{"formula": "interstitial F at the Σ5 (310)[001] symmetric tilt grain boundary in rock-salt TiN", "case": "1 solute atom per 0.57 nm²", "xc": "DFT-r2SCAN", "remark": "not checked against measurements", "segregation energy from an interstitial site in bulk TiN (negative if bound) (most stable site) [eV]": -5.39}